Calculated properties

When a single Ir adatom on Ag(110) is calculated with GGA-PBEsol (remark: the same calculation in r2SCAN+rVV10 missed its lab check on barriers; the adatom is metastable, as it's lower once it enters or rearranges the surface; functionals disagree on its spin), the hopping diffusion barrier along the second easiest direction is 2.345 eV and the energy barrier for the exchange mechanism with a surface atom is 0.258 eV. When a single Bi adatom on clean InAs(110) is calculated with GGA-PBEsol (remark: the same calculation in r2SCAN+rVV10 missed its lab check on barriers), the hopping diffusion barrier along the second easiest direction is 0.973 eV. We ran HSE06//r²SCAN+rVV10 on a single W adatom on clean AlN(10-10) (remark: the same calculation in r2SCAN+rVV10 missed its lab check on barriers; assumes that the spin changes freely along the path) and found that its hopping diffusion barrier along the second easiest direction is 1.950 eV. When an individual Fe atom on the (110) surface of Cu is calculated with RPBE (remark: the same calculation in r2SCAN+rVV10 missed its lab check on barriers; the adatom is metastable, as it's lower once it enters or rearranges the surface), the hopping diffusion barrier along the second easiest direction is 1.323 eV and the energy barrier for the exchange mechanism with a surface atom is 0.324 eV. We ran RPBE on a single Co adatom on Al(111) with Co in a quarter of its top layer (remark: not checked against measurements; the adatom is metastable, as it's lower once it enters or rearranges the surface; it may sink or react before it hops; the adatom is partly embedded, or the surface buckles under it; probably depends on the cell's size; the clean slab's structure differs between functionals; the added element's arrangement is assumed) and found that its hopping diffusion barrier along the second easiest direction is 2.590 eV. We ran GGA-PBEsol on a single Ir adatom on bare InP(110) (remark: the same calculation in r2SCAN+rVV10 missed its lab check on barriers; the adatom is metastable, as it's lower once it enters or rearranges the surface; it may sink or react before it hops; it lies within the top layers, so is no ordinary adatom) and found that its hopping diffusion barrier along the second easiest direction is 1.217 eV.